Simulation summary

formula  symmetry  system  functional  remark  transition level above valence band (+2/+1) [eV]  transition level below conduction band (+2/+1) [eV]  transition level above valence band (+1/0) [eV]  transition level below conduction band (+1/0) [eV]
orthorhombic lanthanum indium oxide  Pnma, No. 62  O-site vacancy, 4c (0.46, 0.25, 0.61)  HSE06  further charges may be stable  2.76  1.55  2.83  1.47